Computed values

We ran transition-state theory on r²SCAN+rVV10 on the reaction RuO4 → RuO4* (between the inhibitors) at a full inhibitor layer of butanoic acid (bound by nPrCOOH → C4H7O2* + ½ H2; 6.3 per nm²), less one molecule per cell, on clean Ru(0001) (1.57 nm² slab cell, gas phase at 10 Pa) (remark: not checked against measurements; from a constrained structure, not a true saddle; the adsorbed precursor is ionized, so this holds only at about one per cell; the inhibitors move aside, over an unknown barrier; the top may be a constrained point on the way into the layer; with estimated vibrations) and found that its log10 of net reaction events per site per second at 150 °C, disregarding competing reactions is 4.1, its log10 of net reaction events per site per second at 250 °C, disregarding competing reactions is 3.8 and its log10 of net reaction events per site per second at 350 °C, disregarding competing reactions is 3.4.
When the reaction [C4H4N]* + Mo(CO)6 → [C4H4N]Mo(CO)5* + CO at a full inhibitor layer of pyrrole (bound by pyrrole → C4H4N* + ½ H2; 3.9 per nm²) on pristine TiN(100) (1.78 nm² slab cell, gas phase at 10 Pa) is calculated with transition-state theory on r²SCAN+rVV10 (remark: not checked against measurements; an unconfirmed saddle; other bonds change too; with estimated vibrations), the log10 of net reaction events per site per second at 150 °C, disregarding competing reactions is -9.3, the log10 of net reaction events per site per second at 250 °C, disregarding competing reactions is -7.9 and the log10 of net reaction events per site per second at 350 °C, disregarding competing reactions is -6.9.
We ran transition-state theory on r²SCAN+rVV10 on the reaction HfCl4 → HfCl3* + Cl* at a full inhibitor layer of (dimethylamino)trimethylsilane (bound by SiMe3(NMe2) → SiC5H14N* + ½ H2; 1.9 per nm²) on clean Cu(110) (1.08 nm² slab cell, gas phase at 10 Pa) (remark: not checked against measurements; a product has no bond to the surface, and might desorb; from a constrained structure, not a true saddle; the inhibitors move aside, over an unknown barrier; the product can fall back, so it assumes a further step that takes 1 s; with estimated vibrations) and found that its log10 of net reaction events per site per second at 150 °C, disregarding competing reactions is -3.0, its log10 of net reaction events per site per second at 250 °C, disregarding competing reactions is -4.4 and its log10 of net reaction events per site per second at 350 °C, disregarding competing reactions is -5.7.
When the reaction [C9H21NO3Si]H* + Hf(NMe2)4 → [C9H21NO3Si]Hf(NMe2)3* + HNMe2 (Hf(NMe2)4 = tetrakis(dimethylamido)hafnium) at a full inhibitor layer of (3-aminopropyl)triethoxysilane (bound by APTES → SiC9H22NO3* + H*; 1.7 per nm²) on amorphous Si3N4 with 4.3 NH2 and 4.3 NH per nm² (1.16 nm² cell, gas at 10 Pa) is calculated with transition-state theory on HSE06-D3(BJ)//r²SCAN+rVV10 (remark: not checked against measurements; an unconfirmed saddle; its edge-sharing tetrahedra may be unusually reactive; one patch of a glass that a learned potential made; the reference layer relaxed to a lower form; the separated products may be too high; the slab has a lower form; with estimated vibrations), the log10 of net reaction events per site per second at 150 °C, disregarding competing reactions is -6.7, the log10 of net reaction events per site per second at 250 °C, disregarding competing reactions is -7.0 and the log10 of net reaction events per site per second at 350 °C, disregarding competing reactions is -7.1.
When the reaction Cl* + Hf(OtBu)4 → OtBu* + HfCl(OtBu)3 (Hf(OtBu)4 = tetrakis(tert-butoxo)hafnium) on Cl-covered m-HfO2(-111) (terminal: 2.3 nm⁻², bridging: 6.9 nm⁻²) (1.31 nm² slab cell, gas phase at 10 Pa) is calculated with transition-state theory on r²SCAN+rVV10 (remark: this method missed its lab check on sticking probabilities; a higher saddle may lie on the way; crowded by its periodic images; includes the strain of a crowded layer), the log10 of net reaction events per site per second at 150 °C, disregarding competing reactions is -23.5, the log10 of net reaction events per site per second at 250 °C, disregarding competing reactions is -20.3, the log10 of net reaction events per site per second at 350 °C, disregarding competing reactions is -18.1 and the log10 of net reaction events per site per second at 450 °C, disregarding competing reactions is -16.5.
When the reaction Ru(C5H5)* + H2 → RuH* + CpH on amorphous Al2O3 with 7.2 OH per nm², carrying the product of O-H* + RuCp2 → O-Ru(C5H5)* + CpH (1.11 nm² cell, gas at 10 Pa) is calculated with transition-state theory on optB88-vdW//r²SCAN+rVV10 (remark: not checked against measurements; a bond of the adsorbed molecule is much longer than in the gas; a lower path may exist; one patch of a glass that a learned potential made; the product can fall back, so it assumes a further step that takes 1 s; the slab has a lower form; with estimated vibrations), the log10 of net reaction events per site per second at 150 °C, disregarding competing reactions is -15.6, the log10 of net reaction events per site per second at 250 °C, disregarding competing reactions is -14.8, the log10 of net reaction events per site per second at 350 °C, disregarding competing reactions is -14.3 and the log10 of net reaction events per site per second at 450 °C, disregarding competing reactions is -13.9.
We ran transition-state theory on r²SCAN+rVV10 on the reaction C3H10NSi* → CH3* + C2H7NSi* at a full inhibitor layer of hexamethyldisilazane (bound by SiMe3(NHSiMe3) → SiC3H10N* + SiC3H9*; 1.3 per nm²) on bare Mo(110) (1.54 nm² cell) (remark: this method missed its lab check on layers' densities and losses; faster ways of decomposing weren't searched; the product can fall back, so it assumes a further step that takes 1 s; the products may lie far above their lowest places; with estimated vibrations) and found that its log10 of net reaction events per site per second at 150 °C, disregarding competing reactions is 3.2, its log10 of net reaction events per site per second at 250 °C, disregarding competing reactions is 4.9, its log10 of net reaction events per site per second at 350 °C, disregarding competing reactions is 4.6 and its log10 of net reaction events per site per second at 450 °C, disregarding competing reactions is 3.8.
When the reaction O-H* + Ru(EtCp)(NC4H4) → O-Ru(EtCp)* + pyrrole (Ru(EtCp)(NC4H4) = (ethylcyclopentadienyl)(pyrrolyl)ruthenium) at a full inhibitor layer of (dimethylamino)trimethylsilane (bound by SiMe3(NMe2) + H* → SiC3H9* + C2H7N; 2.8 per nm²), less one molecule per cell, on OH-terminated amorphous SiO2 (4.1 OH nm⁻²) (1.45 nm² slab cell, gas phase at 10 Pa) is calculated with transition-state theory on HSE06-D3(BJ)//r²SCAN+rVV10 (remark: not checked against measurements; from a constrained structure, not a true saddle; one patch of a glass that a learned potential made; the slab has a lower form; the top may be a constrained point on the way into the layer; with estimated vibrations), the log10 of net reaction events per site per second at 150 °C, disregarding competing reactions is -9.2, the log10 of net reaction events per site per second at 250 °C, disregarding competing reactions is -7.5 and the log10 of net reaction events per site per second at 350 °C, disregarding competing reactions is -6.6.
We ran transition-state theory on rev-vdW-DF2//r²SCAN+rVV10 on the reaction O-H* + HfCl4 → O-HfCl3* + HCl at a full inhibitor layer of butylphosphonic acid (bound by BuPO3H2 → PC4H10O3* + H*; 2.8 per nm²), less one molecule per cell, on wurtzite CoO(0001) with 5.7 bridging OH per nm² (a model of native cobalt oxide) (1.40 nm² slab cell, gas phase at 10 Pa) (remark: not checked against measurements; a surface atom is drawn up, over an unknown barrier; from a constrained structure, not a true saddle; the separated products may be too high; this method nearly closes the oxide's gap; with estimated vibrations) and found that its log10 of net reaction events per site per second at 150 °C, disregarding competing reactions is -4.3, its log10 of net reaction events per site per second at 250 °C, disregarding competing reactions is -1.0 and its log10 of net reaction events per site per second at 350 °C, disregarding competing reactions is 1.3.
We ran transition-state theory on optB88-vdW//r²SCAN+rVV10 on the reaction Mo(cht)(CO)3 → C10H7MoO3* + H* (by C-H scission; Mo(cht)(CO)3 = tricarbonyl(cycloheptatriene)molybdenum) at a full inhibitor layer of butanal (bound by butanal → C4H7O* + ½ H2; 4.0 per nm²) on clean W(110) (1.48 nm² slab cell, gas phase at 10 Pa) (remark: not checked against measurements; a product has no bond to the surface, and might desorb; with estimated vibrations) and found that its log10 of net reaction events per site per second at 150 °C, disregarding competing reactions is -25.9, its log10 of net reaction events per site per second at 250 °C, disregarding competing reactions is -21.8 and its log10 of net reaction events per site per second at 350 °C, disregarding competing reactions is -19.1.
When the reaction Si-H* + Hf(MeCp)2Me(OMe) → Si-OMe* + HfH(MeCp)2Me (Hf(MeCp)2Me(OMe) = methoxo(methyl)bis(methylcyclopentadienyl)hafnium) on Si(100)-(2×1):H with one H per dimer atom (1.18 nm² slab cell, gas phase at 10 Pa) is calculated with transition-state theory on optB88-vdW//r²SCAN+rVV10 (remark: r2SCAN+rVV10 missed its lab check on sticking probabilities; a higher saddle may lie on the way; an unconfirmed saddle; from a constrained structure, not a true saddle), the log10 of net reaction events per site per second at 150 °C, disregarding competing reactions is -11.8, the log10 of net reaction events per site per second at 250 °C, disregarding competing reactions is -10.2, the log10 of net reaction events per site per second at 350 °C, disregarding competing reactions is -9.1 and the log10 of net reaction events per site per second at 450 °C, disregarding competing reactions is -8.3.
We ran transition-state theory on rev-vdW-DF2//r²SCAN+rVV10 on the reaction O-H* + Ru(tmm)(CO)3 → O-Ru(CO)3(tmm·H)* (Ru(tmm)(CO)3 = tricarbonyl(trimethylenemethane)ruthenium) at a full inhibitor layer of aniline (bound by aniline + OH* → C6H6N* + H2O; 2.7 per nm²), less one molecule per cell, on amorphous MoO3 with 4.1 OH per nm² (a model of molybdenum's native oxide) (1.46 nm² cell, gas at 10 Pa) (remark: not checked against measurements; a structure isn't fully relaxed; from a constrained structure, not a true saddle; one patch of a glass that a learned potential made; the product can fall back, so it assumes a further step that takes 1 s; with estimated vibrations) and found that its log10 of net reaction events per site per second at 150 °C, disregarding competing reactions is -11.1, its log10 of net reaction events per site per second at 250 °C, disregarding competing reactions is -11.6 and its log10 of net reaction events per site per second at 350 °C, disregarding competing reactions is -11.9.